First-principles data

crystal; symmetry; case; theory; me* [m₀]; experiment
ordered CuIn0.5Ga0.5O2; P-3m1; -; PBEsol+U; 0.39; -
KSbS2; C2/c; -; DFT (PBEsol); 0.44; -
ordered Mg0.25Cd0.25Zn0.5O; Pm; biaxial ε∥ = +1.6%, (001) plane; DFT (LDA); 0.13; -
TiSi2C3; P63mc; -; DFT (PBEsol); 0.91; -
ordered Sc0.5In0.5N; P4/mmm; -; DFT (PBE); 0.09; -
ScIn2GaO6; R3; -1% biaxial strain in the (0001) plane; DFT (r2SCAN); 0.29; -
ordered PbS0.2Se0.4Te0.4; R3m; (0001) plane strained biaxially by +2.4%, remaining dimensions unchanged; LAK; 0.18; -
h-BN; P63/mmc; +1.8% shear strain between [1-100] and [11-20]; GFN1-xTB (tight binding); 0.71; -
CdZn2Te3; P3m1; -; DFT (PBEsol); 0.07; -
ordered Al0.25Ga0.75P; R3m; -; LAK; 0.35; -
rutile GeO2; P42/mnm; -; PBEsol+U; 0.23; -
18R-ZnS; R3m; +0.5% uniaxial strain along [0001]; WC; 0.17; unstrained ZnS (hexagonal (C6v)): electron mass 0.28 m_e (single crystal)